Calculated properties

formula	symmetry	system	theory	remark	result
baddeleyite (zirconium dioxide)	-	nearest-neighbor V$_{O}$–Cl$_{O}$ pair, charge +1, on the O site with 3 Zr at 2.05 to 2.16 Å	r2SCAN	such values missed their lab check, which had only other elements	Zr 3d initial-state CLS (binding-energy scale, perfect-crystal reference) of one atom at a distance of 2.0 Å from the defect centre 0.15 eV; Zr 3d initial-state CLS (binding-energy scale, perfect-crystal reference) of one atom at a distance of 2.6 Å from the defect centre -0.10 eV; Zr 3d initial-state CLS (binding-energy scale, perfect-crystal reference) of one atom at a distance of 2.7 Å from the defect centre 0.29 eV; Zr 3d initial-state CLS (binding-energy scale, perfect-crystal reference) of one atom at a distance of 2.8 Å from the defect centre 0.30 eV; Zr 3d initial-state CLS (binding-energy scale, perfect-crystal reference) of one atom at a distance of 3.7 Å from the defect centre -0.39 eV
HZO	Pc, #7	nearest-neighbor Ti$_{Hf}$–N$_{O}$ pair, polar orthorhombic phase, Hf and Zr in alternate (001) planes, charge -1, on the O site with 2 Hf at 2.12 to 2.24 Å and 2 Zr at 2.15 to 2.26 Å	r2SCAN	such values missed their lab check, which had only other elements	Zr 3d initial-state CLS (binding-energy scale, perfect-crystal reference) of one atom at a distance of 2.6 Å from the defect centre -0.44 eV; Zr 3d initial-state CLS (binding-energy scale, perfect-crystal reference) of one atom at a distance of 2.9 Å from the defect centre -0.29 eV; Zr 3d initial-state CLS (binding-energy scale, perfect-crystal reference) of one atom at a distance of 3.9 Å from the defect centre -0.22 eV